First-principles data

ωB97X-D3(BJ) predicts that gaseous Ir(MeCp)(CO)2⁺ (doublet, cation of: dicarbonyl(methylcyclopentadienyl)iridium) has a shortest centre–ligand Ir–C bond distance of 1.930 Å, a longest center-to-ligand Ir–C distance of 2.266 Å, an angle between two Ir–C bonds of 94 degrees and a C-Ir-MeCp angle of 131 degrees.

ωB97X-D3(BJ) predicts that gaseous Ir(C5Me5)(CO)⁺ (doublet, cation of: carbonyl(pentamethylcyclopentadienyl)iridium) has a shortest centre–ligand Ir–C bond distance of 1.915 Å, a longest center-to-ligand Ir–C distance of 2.242 Å and a C-Ir-C5Me5 angle of 135 degrees.

ωB97X-D3(BJ) predicts that gaseous Ir(EtCp)(C2H4)⁻ (doublet, anion of: (ethylcyclopentadienyl)(ethylene)iridium) has a shortest centre–ligand Ir–C bond distance of 2.074 Å, a longest center-to-ligand Ir–C distance of 2.273 Å and a C2H4-Ir-EtCp angle of 167 degrees.

PBE0-D3(BJ) predicts that gaseous Ir(C5Me5)(C2H4)2 has a smallest Ir-C interatomic distance, central atom to ligand of 2.095 Å, a max. Ir-C bond length (central atom to ligand) of 2.250 Å, a central Ir atomic charge from intrinsic atomic orbitals of 0.87 e and a net Bader charge on the Ir center of 0.60 e.

ωB97X-D3(BJ) gives gaseous Ir(cod) (name: (1,5-cyclooctadiene)iridium) a shortest centre–ligand Ir–C bond distance of 2.078 Å and a longest center-to-ligand Ir–C distance of 2.086 Å.

ωB97X-D3(BJ) predicts that gaseous Ir(EtCp)(C2H4)2⁻ (doublet, anion of: (ethylcyclopentadienyl)bis(ethylene)iridium) (remark: the ion is at best metastable) has a shortest centre–ligand Ir–C bond distance of 2.066 Å, a longest center-to-ligand Ir–C distance of 2.766 Å, a C2H4-Ir-C2H4 angle of 100 degrees, a smallest C2H4-Ir-EtCp angle of 128 degrees and a largest C2H4-Ir-EtCp angle of 132 degrees.

PBE0-D3(BJ) gives gaseous IrCp(vtms)(CO) (vtms: vinyltrimethylsilane) a smallest Ir-C interatomic distance, central atom to ligand of 1.818 Å, a max. Ir-C bond length (central atom to ligand) of 2.301 Å, a central Ir atomic charge from intrinsic atomic orbitals of 0.76 e and a net Bader charge on the Ir center of 0.58 e.

PBE0-D3(BJ) gives gaseous IrCp(CO)2 a distance from the Ir centre to the nearest C ligand atom of 1.841 Å, a length of the longest bond between the Ir center and a ligand C atom of 2.287 Å, a net atomic charge of the central Ir (IAO analysis) of 0.62 e and a q_Bader of the central Ir of 0.54 e.

ωB97X-D3(BJ) gives gaseous Ir(MeCp)2 (name: bis(methylcyclopentadienyl)iridium) a shortest centre–ligand Ir–C bond distance of 2.181 Å, a longest center-to-ligand Ir–C distance of 2.453 Å and a MeCp-Ir-MeCp angle of 177 degrees.

ωB97X-D3(BJ) predicts that gaseous Ir(EtCp)(cod) (name: (1,5-cyclooctadiene)(ethylcyclopentadienyl)iridium) has a shortest centre–ligand Ir–C bond distance of 2.092 Å, a longest center-to-ligand Ir–C distance of 2.287 Å and a EtCp-Ir-cod angle of 179 degrees.

ωB97X-D3(BJ) predicts that gaseous IrCp(CO)(NH3) (name: ammine(carbonyl)(cyclopentadienyl)iridium) has a shortest centre–ligand Ir–C bond distance of 1.822 Å, a longest center-to-ligand Ir–C distance of 2.311 Å, an Ir–N distance of 2.141 Å, a ∠(C–Ir–Cp_cent) of 139 degrees, a carbon–iridium–nitrogen angle of 89 degrees and an angle between the Ir–Cp centroid vector and the Ir–N bond of 131 degrees.

ωB97X-D3(BJ) gives gaseous IrCp(CO)(NH3)⁺ (doublet, cation of: ammine(carbonyl)(cyclopentadienyl)iridium) a shortest centre–ligand Ir–C bond distance of 1.900 Å, a longest center-to-ligand Ir–C distance of 2.245 Å, an Ir–N distance of 2.137 Å, a ∠(C–Ir–Cp_cent) of 131 degrees, a carbon–iridium–nitrogen angle of 95 degrees and an angle between the Ir–Cp centroid vector and the Ir–N bond of 134 degrees.

ωB97X-D3(BJ) gives gaseous Ir(CO)3(NO)⁻ (doublet, anion of: tricarbonyl(nitrosyl)iridium) a shortest centre–ligand Ir–C bond distance of 1.896 Å, a longest center-to-ligand Ir–C distance of 1.910 Å, an Ir–N distance of 1.975 Å, a min ∠C-Ir-C of 100 degrees, a maximum C-Ir-C angle of 127 degrees and a minimum bond angle θ(C–Ir–N) of 101 degrees.

PBE0-D3(BJ) predicts that gaseous IrCp(CO)(PMe3) has a smallest Ir-C interatomic distance, central atom to ligand of 1.814 Å, a max. Ir-C bond length (central atom to ligand) of 2.291 Å, an Ir-P internuclear separation (center-ligand) of 2.219 Å, a central Ir atomic charge from intrinsic atomic orbitals of 0.39 e and a net Bader charge on the Ir center of 0.22 e.

ωB97X-D3(BJ) predicts that gaseous Ir(EtCp)2⁻ (singlet, anion of: bis(ethylcyclopentadienyl)iridium) has a shortest centre–ligand Ir–C bond distance of 1.990 Å, a longest center-to-ligand Ir–C distance of 3.002 Å and a EtCp-Ir-EtCp angle of 165 degrees.

ωB97X-D3(BJ) predicts that gaseous Ir(MeCp)(C2H4)2⁺ (doublet, cation of: bis(ethylene)(methylcyclopentadienyl)iridium) has a shortest centre–ligand Ir–C bond distance of 2.168 Å, a longest center-to-ligand Ir–C distance of 2.237 Å, a C2H4-Ir-C2H4 angle of 94 degrees, a smallest C2H4-Ir-MeCp angle of 130 degrees and a largest C2H4-Ir-MeCp angle of 132 degrees.